{"formula": "SiO2/Si(001) stack (structure 3)", "case": "Si atom (bonded to 4 Si at 2.39 to 2.56 Å; 1.9 Å from the defect's centre; 3.5 Å into the Si from the interface) at a Si vacancy with added H (charge +1; 3.1 Å into the Si from the interface) in a stack", "xc": "PBEsol ΔSCF on HSE06 geometries", "remark": "atoms' shifts narrowly missed their lab check; one small model of the interface; atoms move off their sites; the frozen core made Si's shifts 12% too large in test molecules", "Si 2p binding energy minus its mean over interior atoms of the silicon without the defect [eV]": 0.30, "silicon 2p chemical shift excluding final-state screening, referred to the average photoemission line inside the Si without the defect [eV]": 0.59, "core-hole relaxation contribution to the Si 2p photoelectron binding-energy shift, with zero at the mean line inside the defect-free silicon [eV]": -0.29}